Calculated properties

Formula & Symmetry & Method & Result \\
\hline
trigonal GaAlN2 & P3m1 & HSEsol & calculated direct band gap 4.068 eV \\
monoclinic Hf2S3O & P2_1 & PBE & V/N 19.1 Å3/atom \\